First-principles data

At the r2SCAN+rVV10 level, ordered Hg$_{0.75}$Cd$_{0.25}$Te in No. 215 shows a surface energy of the most stable (001) termination of 0.235 J/m².
According to PBEsol, CaLaCo$_{4}$As$_{4}$ in No. 123 (face: (0 0 1)) has a surface energy of the most stable (001) termination of 0.55 J/m² and an electron work function ϕ of the (001) facet in its energetically favoured termination of 4.02 eV.
At the r2SCAN+rVV10 level, Ruddlesden-Popper Sr$_{2}$TiO$_{4}$ in No. 139 shows a surface energy of the most stable (001) termination of 0.904 J/m².
According to r2SCAN, MnCoAl$_{2}$ in No. 123 (face: (0 0 1)) has a surface energy of the most stable (001) termination of 1.71 J/m².